## Ag2SiTe3 in P2_1/c, (010)-oriented surface, 10.9 Å thick film
EV93 results
conduction band minimum below the vacuum level: 3.66 eV